Computed values

Within HSE06-D3(BJ)//r2SCAN+rVV10, the reaction BH3(g) → BH2* + H* (dissociative adsorption; BH2 goes to the Ge atom and H to the Si atom) at neighbouring atoms of two dimers in one row (bare Si and bare Ge) on clean Si(001)-2×1 (2.36 nm² cell) (remark: r2SCAN+rVV10 missed its lab check on barriers; a higher saddle may lie on the way; the saddle covers only a later part of the step; the saddle covers only part of the step) is found to have a reverse barrier of 0.34 eV.
The ligand transfer O* + SF4 → O-SF3* + F*, which hands F to a top Co atom (originally bonded to 5 O) on clean CoO(100) (periodic surface cell, 1.42 nm² in area) was studied in HSE06-D3(BJ)//r2SCAN+rVV10 (remark: not checked against measurements; a higher saddle may lie on the way; includes a rearrangement of the surface), where its reverse barrier equals 0.44 eV.
The reaction N2H4(g) + H* → N2H3* + H2(g) (exchange with a surface group; the molecule's H atom bonds to the surface group's H atom, and the rest of the molecule stays on the surface) at a surface Al atom on otherwise clean AlN(10-10) (1.23 nm² cell) was studied in r2SCAN+rVV10 (remark: not checked against measurements; a higher saddle may lie on the way; the barrier may be largely the molecule's release from another site; the saddle covers only a later part of the step; the saddle covers only part of the step; the saddle may be that of another motion), where its reverse activation barrier Ea,r with respect to the adsorbed products equals 0.03 eV.
Within r2SCAN+rVV10, the reaction O-AlEt2* + H2O → O-AlEt(OH)* + C2H6 (co-reactant's ligand exchange; following O-H* + AlEt3 → O-AlEt2* + C2H6; the grafted Al is bonded to one O and one OH of the surface) on hydroxylated hexagonal La2O3(0001) at a coverage of 10.0 OH per nm² (slab model with a 1.20 nm² lateral cell) (remark: this method missed its lab check on barriers; a higher saddle may lie on the way; the barrier may be largely the molecule's release from another site; the saddle covers only a later part of the step; the saddle covers only part of the step) is found to have an Eb,rev referenced to the adsorbed products of 2.03 eV.
The etch step (*O)SiF3 + HCl(g) → *OH + SiClF3(g) (HCl breaking the last Si-O back bond; once the site has reacted with 2 HF; the site also has a dative bond to *NH2) on amorphous Si2N2O surface with 1.7 NH2/nm², 3.4 OH/nm² and 3.4 NH/nm² (the Si atom with initial neighbours F 1.64 Å, F 1.64 Å, F 1.67 Å, N 1.75 Å, O 1.77 Å, cleaving its 1.77 Å bond, 1.18 nm² slab cell) was studied in r2SCAN+rVV10 (remark: this method missed its lab check on barriers; a higher saddle may lie on the way; its edge-sharing tetrahedra may be unusually reactive; one patch of a glass that a learned potential made; one site of one small amorphous model; the by-product is still bonded; the reference surface relaxed to a lower form; the surface is metastable, as it has a lower form), where its reverse activation barrier with respect to the adsorbed final state equals 1.87 eV.
The etch step *TiBr3 + HBr(g) → *TiBr3-Br + H (on 1 O), where Br is shared with Ti (HBr splitting its H-Br bond; once the site has reacted with 3 HBr) on bare anatase TiO2(001) (1.28 nm² cell) was studied in r2SCAN+rVV10 (remark: not checked against measurements; a higher saddle may lie on the way; the product isn't quite the equation's; the saddle covers only a later part of the step; the saddle covers only part of the step; the surface is metastable, as it has a lower form), where its Ea,rev (from an intermediate) equals 1.00 eV.
Within HSE06, a Si dangling bond back-bonded to two O atoms and one Si atom near the SiO2/Si0.75Ge0.25(110) interface (Si0.75Ge0.25 strained to Si) (1.4 Å into the amorphous SiO2 from interface 1, total charge 0, reaction: Si• + NH3 → Si-NH2 + H) (remark: one path at one site in one model; the bonds that change differ from those named; the released atom ends up bonded, not free; only one step of a longer route, starting from an intermediate; not checked against measurements) is found to have a reverse barrier of 0.56 eV.
a regular Ga–O bond near the SiO2/GaN interface on the polar faces (0.0 Å into the GaN from interface 1, the Ga face, (0001), of GaN against SiO2, total charge 0, reaction: Ga-O + H2O → Ga-OH + H-O) was studied in r2SCAN (remark: one path at one site in one model; the end is hardly a minimum; not checked against measurements), where its reverse barrier equals 0.00 eV and its energy difference between final and initial states, E_f − Ei equals 0.13 eV.
a regular Si-O bond near the interface of amorphous SiO2 on amorphous InGaZnO4 (model 2) (0.8 Å into the amorphous SiO2 from interface 2, total charge 0, reaction: Si-O + H2 → Si-H + H-O) was studied in RPBE (remark: one path at one site in one model; the climb out of an intermediate well exceeds this barrier; more than one step, with one saddle converged; no saddle lies above both ends; not checked against measurements), where its reverse barrier equals 0.00 eV.
Within RPBE, an O vacancy near the HfO2/SiO2/Si0.75Ge0.25(001) interface (Si0.75Ge0.25 strained to Si) (0.3 Å into the Si0.75Ge0.25 from interface 1, the upper (001) face of Si0.75Ge0.25 against SiO2, total charge 0, reaction: Si-Si + H2S → Si-SH + H-Si) (remark: one path at one site in one model; an end point may not be fully relaxed; more than one step, with one saddle converged; the path dips below its end; not checked against measurements) is found to have a reverse barrier of 0.03 eV.
Within ωB97M-V//r2SCAN+rVV10, the reaction S-H* + SiMe3(NMe2) → S-SiMe3* + HNMe2 (first ligand exchange) on zinc-blende ZnS(110) bearing a full H2S layer (one per top Zn) that is one-third dissociated to SH and H (slab model with a 1.22 nm² lateral cell) (remark: r2SCAN+rVV10 missed its lab check on barriers; a barrierless path may exist; a higher saddle may lie on the way; a lower path may exist; the reference surface relaxed to a lower form; the saddle covers only a later part of the step; the saddle covers only part of the step) is found to have an Eb,rev referenced to the adsorbed products of 1.12 eV.
The etch step (*NH)3SiF + HF(g) + HF(g) → (*NH)2SiF2 + *NH2 + HF(g) (HF breaking the Si-N back bond, with a second HF as the proton's relay; NH in place of three of the site's O neighbours) on SiO2(101) (α-cristobalite) with a surface hydroxyl density of 4.9 nm⁻² in the form of single silanols (periodic surface cell, 1.63 nm² in area) was studied in rev-vdW-DF2//r2SCAN+rVV10 (remark: r2SCAN+rVV10 missed its lab check on barriers; a higher saddle may lie on the way; the saddle covers only a later part of the step; the saddle covers only part of the step), where its reverse barrier height referenced to the adsorbed products equals 0.28 eV.
an O vacancy near the interface of amorphous La2O3 on amorphous SiO2 (1.2 Å into the amorphous SiO2 from interface 1, total charge 0, reaction: Si-Si + a free H atom → Si• + H-Si, or a bridge of H) was studied in r2SCAN (remark: one path at one site in one model; may include a change elsewhere in the stack; not checked against measurements), where its reverse barrier equals 1.27 eV.
The reaction Mg(C5H5)2(g) + NH2* → NH(MgC5H5)* + C5H6(g) (exchange with a surface group; the two bonds swap partners) at a surface Ga atom on otherwise H-terminated Al0.25Ga0.75N(0001) (3/4 ML H, with an H-terminated Ga neighbour, 1.04 nm² supercell) was studied in r2SCAN+rVV10 (remark: not checked against measurements; a higher saddle may lie on the way; one random arrangement of the alloy; the saddle covers only a later part of the step; the saddle covers only part of the step; the surface rearranged as it relaxed), where its Eb,rev referenced to the adsorbed products equals 0.60 eV.
an unsaturated bond on a Ge atom bonded to three O atoms, close to the interface of GeO2 on Ge(001) (3.7 Å into the amorphous GeO2 from interface 2, total charge 0, reaction: Ge-H + NH3 → Ge-NH2 + H2) was studied in HSE06 (remark: one path at one site in one model; the bonds that change differ from those named; the products have a lower arrangement; not checked against measurements), where its reverse barrier equals 0.99 eV and its energy difference between final and initial states, E_f − Ei equals 0.28 eV.
Within r2SCAN+rVV10, a Si dangling bond (backed by three O) near the interface of SiO2 on Si(110) (4.3 Å into the amorphous SiO2 from interface 2, total charge 0, reaction: Si• + H2O → Si-OH + H) (remark: one path at one site in one model; an end point may not be fully relaxed; more than one step, with one saddle converged; the path dips below its end; not checked against measurements) is found to have a reverse barrier of 0.58 eV.